NH4Fe(HCO2)Cl2 (space group C2/c) by r2SCAN+U+rVV10 -> density 2.22 g/cm³
Ba2SrCaSb2O (space group Immm) by r2SCAN+rVV10 -> heat of formation -1.9 eV per atom
Sr2V3O8 (space group C2/m) by HSE06 -> magnitude of the largest V magnetic moment within atomic spheres 0.80 μB
NiPd2Ag (space group P4/mmm) by r2SCAN -> reflectivity for light of wavelength 450 nm 59 %, reflectivity for light of wavelength 550 nm 65 %, reflectivity for light of wavelength 633 nm 68 %, reflectivity for light of wavelength 650 nm 68 %
Ag2CuInSe4 (space group I-42m) by r2SCAN -> unscreened Drude plasma energy 2.22 eV, lowest unscreened intraband plasma energy over electric-field directions 0.79 eV, lowest bulk plasmon energy 15.72 eV, solar-weighted absorptance of an optically thick sample 61 %, daylight transmittance of a 10 nm film 59 %, spectral extent of optical hyperbolicity 0.00 eV
YbBPO5 (space group P3221) by r2SCAN -> shear modulus G 58.6 GPa, elastic modulus 149 GPa, Poisson's ratio 0.27, density 5.66 g/cm³, hydrostatic bulk modulus 110 GPa, elastic anisotropy index Aᵁ 0.42
TiRhAuZn (space group P4mm) by r2SCAN -> density of states at the Fermi level 0.59 per eV per atom
LaGaTeO6 (space group P-31c) by r2SCAN -> energy separation between the two highest valence bands 0.00 eV